{"compound": "HfAgZn", "space_group": "No. 187", "system": "(11-20) surface, 4.5 Å thick layer", "method": "hybrid DFT (HSE06)", "density of states within about 0.2 eV of the Fermi level [states/eV per atom]": 0.529}
{"compound": "BaAgAuS2", "space_group": "No. 12", "system": "neutral vacancy on the Ag sublattice (VAg), vs. pure elements, 30 atoms/cell", "method": "hybrid DFT (HSE06)", "remark": "doubtful: it includes the strain energy of another functional's geometry", "formation energy [eV]": 1.07}
{"compound": "SrPdAgAs2", "space_group": "P4/nmm", "system": "(100) surface, 4.4 Å film", "method": "r2SCAN+D3(BJ)-ATM", "work function [eV]": 3.83}
{"compound": "Hf3S3Se2Te", "space_group": "No. 156", "system": "Br substitutional on Te (BrTe), 1 in every 4 substituted", "method": "TM", "remark": "doubtful: it includes the strain energy of another functional's geometry", "substitution energy [eV]": -0.86}
{"compound": "NbOsSb", "space_group": "No. 216", "system": "neutral Os-on-Sb antisite defect (OsSb), supercell size: 24 atoms", "method": "hybrid DFT (HSE06)", "remark": "doubtful: the moment doesn't fit the electron count, so bands are partly filled on this k-mesh", "calculated gap between filled and empty levels [eV]": 0.000, "net spin moment of the cell [μB]": 1.25, "largest spin moment on one atom [μB]": 0.709}
{"compound": "Hf2Ge", "space_group": "No. 140", "system": "Na substitutional on Hf (NaHf), 1 in every 16 substituted", "method": "DFT (r2SCAN)", "lattice constant a [Å]": 6.603, "lattice constant c [Å]": 5.306, "mean distance from the doped site to its 15 nearest neighbours [Å]": 3.236, "change in volume per atom [%]": 0.954}
{"compound": "AgInP2Se6", "space_group": "No. 163", "system": "2D slab, thickness of 4 layers", "method": "HSE06+D3", "electron affinity [eV]": 4.43}
{"compound": "RbTiSe2", "system": "(001) thin film, ca. 8 Å thick, in the ordered crystal's own setting, outermost Se sites occupied by S", "method": "hybrid DFT (HSE06)", "calculated band gap [eV]": 1.35}